Calculated properties

Within r2SCAN, SrGa₃Ge (space group I4mm) is found to have a shear modulus of 22.0 GPa, a Young's modulus of 58.6 GPa, a Poisson ratio of 0.33, a mass per unit volume of 5.70 g/cm³, a bulk modulus B of 57.1 GPa and a Ranganathan–Ostoja-Starzewski anisotropy index of 5.6.
Within r2SCAN, Ti₄CO (space group I4₁md) is found to have a shear modulus of 107 GPa, a Young's modulus of 271 GPa, a Poisson ratio of 0.27, a mass per unit volume of 4.82 g/cm³, a bulk modulus B of 196 GPa and a Ranganathan–Ostoja-Starzewski anisotropy index of 1.5.
Sr₂Pt₄AgIn₃ (space group P4̄m2) was studied in r2SCAN, where its shear modulus equals 21.8 GPa, its Young's modulus equals 60.6 GPa, its Poisson ratio equals 0.39, its mass per unit volume equals 10.4 g/cm³, its bulk modulus B equals 88.2 GPa and its Ranganathan–Ostoja-Starzewski anisotropy index equals 0.27.
Sc₅Al₂Sn (space group I4/mcm) was studied in r2SCAN, where its shear modulus equals 46.0 GPa, its Young's modulus equals 114 GPa, its Poisson ratio equals 0.24, its mass per unit volume equals 3.75 g/cm³, its bulk modulus B equals 70.8 GPa and its Ranganathan–Ostoja-Starzewski anisotropy index equals 1.2.
Within r2SCAN, CaMgAu₄Zn₂ (space group R3̄m) is found to have a shear modulus of 22.2 GPa, a Young's modulus of 60.4 GPa, a Poisson ratio of 0.36, a mass per unit volume of 10.9 g/cm³, a bulk modulus B of 63.9 GPa and a Ranganathan–Ostoja-Starzewski anisotropy index of 3.5.
Within r2SCAN, SrMgAgGe₂ (space group I4̄m2) is found to have a shear modulus of 40.8 GPa, a Young's modulus of 99.6 GPa, a Poisson ratio of 0.22, a mass per unit volume of 5.48 g/cm³, a bulk modulus B of 59.3 GPa and a Ranganathan–Ostoja-Starzewski anisotropy index of 0.15.
Ca2BiAlO6 (space group P21/c) was studied in r2SCAN, where its shear modulus equals 87.1 GPa, its Young's modulus equals 221 GPa, its Poisson ratio equals 0.27, its mass per unit volume equals 5.84 g/cm³, its bulk modulus B equals 160 GPa and its Ranganathan–Ostoja-Starzewski anisotropy index equals 0.14.
Na5Tm4Si4O16F (space group I-4) was studied in r2SCAN, where its shear modulus equals 59.7 GPa, its Young's modulus equals 154 GPa, its Poisson ratio equals 0.29, its mass per unit volume equals 5.62 g/cm³, its bulk modulus B equals 125 GPa and its Ranganathan–Ostoja-Starzewski anisotropy index equals 0.15.
Rb₂Pd₃S₄ (space group Fmmm) was studied in r2SCAN, where its shear modulus equals 10.7 GPa, its Young's modulus equals 28.2 GPa, its Poisson ratio equals 0.32, its mass per unit volume equals 4.56 g/cm³, its bulk modulus B equals 23.0 GPa and its Ranganathan–Ostoja-Starzewski anisotropy index equals 0.91.
Sc4SeS3 (space group P63/mmc) was studied in r2SCAN, where its shear modulus equals 59.6 GPa, its Young's modulus equals 150 GPa, its Poisson ratio equals 0.26, its mass per unit volume equals 4.02 g/cm³, its bulk modulus B equals 102 GPa and its Ranganathan–Ostoja-Starzewski anisotropy index equals 0.42.
Within r2SCAN, HfAuZn11 (space group C2/m) is found to have a shear modulus of 57.5 GPa, a Young's modulus of 148 GPa, a Poisson ratio of 0.28, a mass per unit volume of 9.39 g/cm³, a bulk modulus B of 113 GPa and a Ranganathan–Ostoja-Starzewski anisotropy index of 0.25.
Sr₈Bi₅Te (space group I4̄) was studied in r2SCAN+rVV10, where its shear modulus equals 18.6 GPa, its Young's modulus equals 47.2 GPa, its Poisson ratio equals 0.26, its mass per unit volume equals 6.08 g/cm³, its bulk modulus B equals 33.4 GPa and its Ranganathan–Ostoja-Starzewski anisotropy index equals 0.46.